DFT results

At the r2SCAN ΔSCF on r2SCAN+rVV10 geometries level, an O atom (bonded to O, and to N of the surface) of intact adsorbed O2 on bare (10-10) face of GaN (surface coverage 1.01 nm⁻²) (remark: its lab check passed, but had no case like this; less sure, as electrons probably drifted into a level that the hole pulls down) shows an O 1s binding energy (referenced to the vacuum level of the adsorbate-free surface, calibrated to one measured line) of 537.97 eV.
At the DFT-HSE06 level, a gallium-on-magnesium substitution neighboring a gallium-on-magnesium substitution in rock-salt MgO (+1 charge state, S = 1/2, near-C2v symmetry) (remark: this charge is never the stable one) shows an integrated spin density summed over all Ga sites of 0.38 electrons, an integrated spin density summed over all Mg sites of 0.10 electrons and an integrated spin density summed over all O sites of 0.52 electrons.
According to HSE06 on r2SCAN geometries, an O atom (bonded to 4 In; 2.65 Å from the defect) at an O vacancy holding one H (charge -1; as H on metal; the missing O was bonded to 2 In and 2 Zn; nearest metals Zn at 1.7 Å, In at 1.9 Å, Zn at 2.2 Å, In at 2.4 Å and Zn at 3.3 Å) in amorphous phase of In-Ga-Zn-O with 3:1:1 cation stoichiometry (remark: such values missed their lab check; a learned potential made the glass; it may ionize in a larger cell; metals trap two of the electrons, and in HSE06 such forms are almost never as stable as charge +1) has an oxygen-17 quadrupolar coupling C_Q of 3.87 MHz.
At the LAK on r2SCAN geometries level, an O atom (bonded to 1 In and 3 Zn at 1.89 to 2.12 Å) in amorphous phase of In-Ga-Zn-O with 5:1:6 cation stoichiometry (undefected host, quenched structure no. 7) (remark: such values missed their lab check; a learned potential made the glass) shows an oxygen-17 quadrupolar coupling C_Q of 3.00 MHz.
According to r2SCAN+rVV10, Nb_4 on a bare (110)-oriented rutile TiO2 substrate (lowest total energy among the structures sampled, no cluster-surface reaction) (remark: this method missed its lab check; rests on an intact structure that is metastable against reacting with the surface; depends on the slab's thickness) has an average adatom–adatom binding energy per atom of the cluster, isolated-adatom reference (positive = attractive) of 0.84 eV, a dissociation energy for loss of one atom as an isolated adatom of 2.17 eV, an energy per atom above the bulk-metal reference of 1.19 eV, a binding energy per atom relative to free atoms (positive = bound) of 5.57 eV and an energy to split into supported clusters of 2 and 2 atoms of 1.91 eV.
According to ωB97X-D3(BJ), gaseous MnCp(CO)2(NCMe) (name: (acetonitrile)dicarbonyl(cyclopentadienyl)manganese) has a zero-point energy of 4.119 eV.
At the PBEsol ΔSCF on r2SCAN+rVV10 geometries level, a surface Ta atom (bonded to 10 Ta, and to N of the adsorbate; 0.4 Å above the adsorbate-free surface's top heavy atom) beside intact adsorbed SiMe3(NHSiMe3) on Ta(110) (clean surface) (surface coverage 0.81 nm⁻²) (remark: its lab check passed, but had no case like this) shows a Ta 4f7/2 core-level binding energy relative to E_F (calibrated against one experimental peak) of 22.38 eV and a ΔE_B(Ta 4f7/2) relative to the substrate line of 0.82 eV.
At the r2SCAN+rVV10 level, an O atom (in C6H17HfN2O; bonded to H and Hf; accepting 2 H bonds from O) of the adsorbed product of the step O-Hf(NEtMe)3* + H2O → O-Hf(NEtMe)2(OH)* + HNEtMe (earlier: Hf(NEtMe)4 binds at O-H and loses NEtMe as HNEtMe) on a-Ta2O5 functionalized with OH at 4.7 groups/nm² (surface coverage 0.79 nm⁻²) (remark: one small patch, and a learned potential made the glass; the surface is metastable, as it has a lower form; the product may have lower forms) shows a r(O-H) of 0.96 angstrom, a r(O-Hf) of 2.06 angstrom, a minimum H···A hydrogen-bond distance with this atom as acceptor A and O as donor of 1.77 angstrom and a Δz above the uppermost heavy atom of the adsorbate-free surface of 0.3 angstrom.
According to RPBE//rev-vdW-DF2, fluorine transfer to the surface (MoF6* → MoF5* + F*) on tetragonal MoSi2(112) with Si termination and an initial F adatom density of 14.5 nm⁻² (1.24 nm² of surface per periodic cell) (remark: the surface itself rearranges; the layer rearranges into a lower form than its reference; an adsorbed state may be short-lived; it may split as it lands; the layer has a lower arrangement that the search missed; counts from the reactant's rearranged layer; the top may be too high, as its layer is in a higher form than the reactant's; may include a further rebuilding of the surface; no saddle was found on the path) has a maximum energy along the proposed path relative to the separately adsorbed products of 0.61 eV.
At the DD-RSH-CAM level, W on Pb's site in galena (PbS) in Fm-3m shows a shortest W–S bond length, q = +1 of 2.53 angstrom and a W off-site displacement, q = +1 of 0.03 angstrom.
At the HSE06-D3(BJ) on r2SCAN+rVV10 geometries level, the AbC BaC structure of the antiparallel (AP) bilayer with MgCl2 above ZrS2 (sites labeled bottom to top, uppercase for anions and lowercase for cations, strained to the same lattice parameter) (remark: not checked against measurements) shows an electrostatic potential step Δφ across the slab (vacuum above minus below) of 54.9 mV.
At the DFT-r2SCAN level, an O atom (bonded to 1 In and 2 Ga; 3.97 Å from the defect) at an O vacancy holding two H (charge +2; as one H on metal and a hydroxyl; the missing O was bonded to 3 Ga; nearest metals Ga at 2.0 Å, Ga at 2.1 Å, Ga at 2.3 Å, Ga at 2.8 Å and Ga at 3.1 Å) in amorphous In-Ga mixed oxide with a molar In-to-Ga ratio of 1:2 (remark: such values missed their lab check; a learned potential made the glass) shows an oxygen-17 quadrupolar coupling C_Q of 6.09 MHz and a quadrupolar asymmetry of 0.25.
According to r2SCAN on HSE06 geometries, S on O's site in wurtzite ZnO in P63mc (charge +1, spin 1/2, about C1 symmetry, nucleus: Zn with 3 O at 1.95 to 1.96 Å and 1 S at 2.27 Å, 2.27 Å from the atom with the most spin) (remark: this charge is never the stable one; not fully relaxed; probably depends on the cell's size; sensitive to the k-mesh) has a zinc-67 nuclear quadrupole coupling constant (NQCC) of 12.1 MHz and a ∫(ρ↑ − ρ↓) dV over the atom's Voronoi cell of 0.005 electrons.
At the rev-vdW-DF2 level, the band of the umbrella of CH3 bonded to Si (3 modes per cell) at the reacting site after the step O-H* + SiMe3(NMe2) → O-SiMe3* + HNMe2 on InGaZnO4 (amorphous, surface OH: 6.9 nm⁻²) (cell covering 1.2 square nanometres) (remark: such values missed their lab check in r2SCAN+rVV10; one small patch, and a learned potential made the glass; the product may have lower forms) shows a harmonic band position averaged over modes with intensities as weights of 1228 cm⁻¹.
At the optB88-vdW//rev-vdW-DF2 level, the reaction Ir(hfac)(CO)2* → Ir(CF3C(O)CC(CF3)O)(CO)2* + H* on Ir(111) precovered with 15.5 Zn per nm² (1.61 nm² cell, hfac: hexafluoroacetylacetonate) (remark: the same calculation in rev-vdW-DF2 missed its lab check on clean surfaces' barriers) shows a forward barrier E_a,fwd, referenced to the adsorbed reactant of 2.34 eV and an energy of the activated complex relative to the reactant in the gas phase of 1.02 eV.
At the rev-vdW-DF2 level, the reaction Ru(chd)(CO)3* → Ru(chd)(CO)2* + CO* on Ru(10-15) precovered with 5.9 O per nm² (1.69 nm² cell, chd: 1,3-cyclohexadiene) (remark: this method missed its lab check on clean surfaces' barriers; a ligand is bound by another atom than usual; the layer rearranges into a higher form than its reference, and a lower one may exist; an adsorbed state may be short-lived; the search may have missed a lower arrangement of the layer) shows a forward barrier E_a,fwd, referenced to the adsorbed reactant of 0.06 eV.